Computed values

Hf8NbC6 (C2/m)
functional: r²SCAN
remark: doubtful: it includes the strain energy of another functional's geometry
energy of mixing from Hf3C2 and Nb3C2 in the R-3m structure: 6.915 meV/atom